{"compound": "Al8SbAs7", "space_group": "F-43m", "system": "Sb vacancy, in the growth that favours it most", "method": "r2SCAN with HSE06 band edges", "remark": "further charges may be stable", "formation energy with Fermi level in mid gap [eV]": 2.48}
{"compound": "tetragonal MoZnSr₂O₆", "space_group": "I4/m", "system": "Mo vacancy defect", "method": "r2SCAN with HSE06 band edges", "zero phonon line (hole capture at charge -2) [eV]": 1.87, "relaxation energy (hole capture at charge -2) [eV]": 0.49, "mean phonon energy (hole capture at charge -2) [meV]": 48, "lower bound on the Huang Rhys factor (hole capture at charge -2)": 10.3, "classical barrier to nonradiative capture (hole capture at charge -2) [eV]": 0.96, "emission peak if radiative (hole capture at charge -2) [eV]": 1.38}